compound; system; theory; remark; TS W···Br distance (bond cleavage) [angstrom]; transition-state imaginary-mode wavenumber with immobile slab atoms, sign dropped [1/cm]; net QTAIM charge on the adsorbate in the transition state [e]; ZPE correction to the forward barrier [eV]
WSi2(112) surface reaction WBr5* → WBr4* + Br* (tetragonal structure, Si-terminated slab, 14.5 at./nm² of preadsorbed Si); 1.24 nm² surface supercell; rev-vdW-DF2; "the layer rearranges into a lower form than its reference; the search may have missed a lower arrangement of the layer"; 3.86; 16; -1.25; -0.01